formula & symmetry & case & functional & remark & highest zone-center phonon [cm-1] \\
\hline
osbornite (TiN) & - & shear strain of +1.5% between the [001] and [110] directions & MEAM (force field) & without LO-TO splitting & 546 \\
Cd2SSe & R3m & -2% biaxial strain in the (0001) plane & PBEsol & without LO-TO splitting & 271 \\
BaCaHf₂O₆ & Imm2 & - & MACE-MPA-0 (machine-learned potential) & without LO-TO splitting & 764 \\
HgMg₂SeTe₂ & P3m1 & +2.4% equibiaxial strain in (0001), other strain components zero & PET-OMAD-S+D3(BJ) (machine-learned potential) & without LO-TO splitting & 281 \\